PBEsol on r²SCAN geometries predicts that germanium at the platinum position in Al₂Pt (Fm3̄m) (remark: not checked against measurements) has a defect formation energy of dissolved Ge, chemical potentials fixed by bulk Ge and bulk Pt of 1.85 eV.
r2SCAN meta-GGA gives iridium at the molybdenum position in CMo (P6̄m2) (Δμi ≤ 0 and vacancy E_f ≥ 0 as the only bounds on the rich limits, no limits from other compounds) (remark: not checked against measurements) a solution energy of Ir under Mo-rich conditions, relative to bulk Ir of 1.54 eV and a solution energy of Ir under C-rich conditions, relative to bulk Ir of 1.11 eV.
PBEsol on r²SCAN geometries gives a lithium interstitial in W (Pm3̄n) (remark: not checked against measurements) a heat of solution of Li from bulk lithium of 5.29 eV.
PBEsol on r²SCAN geometries predicts that an Sb atom inserted into amorphous AlN (q = +3, midgap Fermi level, mean over the most stable site in each supercell) (remark: not checked against measurements; a learned potential made the glass) has an incorporation energy with respect to bulk Sb of 4.09 eV and a solution energy relative to an isolated Sb atom of 0.99 eV.
optB86b-vdW on r²SCAN geometries gives silver at the silicon position in NiSi₂ (Fm3̄m) (Δμi ≤ 0 and vacancy E_f ≥ 0 as the only bounds on the rich limits, no limits from other compounds) (remark: not checked against measurements) a solution energy of Ag under Ni-rich conditions, relative to bulk Ag of -0.12 eV and a solution energy of Ag under Si-rich conditions, relative to bulk Ag of 0.37 eV.
PBEsol on r²SCAN geometries gives a nickel interstitial in B₂Ta (P6/mmm) (remark: not checked against measurements; it pushes an atom of B off its site) a heat of solution of Ni from bulk nickel of 4.31 eV.
RPBE on r²SCAN geometries gives an K atom inserted into amorphous TaB₂ (seeded in the largest open-volume sites and relaxed, site-averaged) (remark: not checked against measurements; a learned potential made the glass) an incorporation energy with respect to bulk K of 5.44 eV.
r2SCAN meta-GGA gives N bound to the Si vacancy in Si₃Ti₅ (P6₃/mcm) (N coordinated by 4 Ti, vacancy formation energy included, N referenced to N₂ gas and removed Si to elemental Si) (remark: not checked against measurements; a site further from the vacancy may bind it more) an energy of solution ΔE_sol (ZPE not included) of 1.13 eV and a dissolution energy including zero-point vibrational energy of 1.10 eV.
optB86b-vdW on r²SCAN geometries predicts that hafnium at the titanium position in B₂Ti (P6/mmm) (Δμi ≤ 0 and vacancy E_f ≥ 0 as the only bounds on the rich limits, no limits from other compounds) (remark: not checked against measurements; may not be converged with the cell's size) has a solution energy of Hf under Ti-rich conditions, relative to bulk Hf of 0.51 eV and a solution energy of Hf under B-rich conditions, relative to bulk Hf of -2.78 eV.
RPBE predicts that a sulfur interstitial in Co (Fm3̄m) (FM order, most stable configuration, 6 Co around S, S from H₂S decomposition with H₂ evolution) (remark: not checked against measurements) has an energy of solution ΔE_sol (ZPE not included) of 2.16 eV and a dissolution energy including zero-point vibrational energy of 2.11 eV.
PBEsol on r²SCAN geometries predicts that Si on Ir's site in IrO2 (P42/mnm) (rich limits set by the pure elements or spontaneous vacancies, ignoring other compounds) (remark: not checked against measurements) has a solution energy of Si under Ir-rich conditions, relative to bulk Si of -4.68 eV and a solution energy of Si under O-rich conditions, relative to bulk Si of -7.33 eV.
r2SCAN meta-GGA gives an extra Mo atom in amorphous ZrSiO4 (charge +1, Fermi level at mid-gap, mean over cells' lowest sites) (remark: not checked against measurements; a learned potential made the glass) an incorporation energy with respect to bulk Mo of 2.26 eV and a solution energy relative to an isolated Mo atom of -3.36 eV.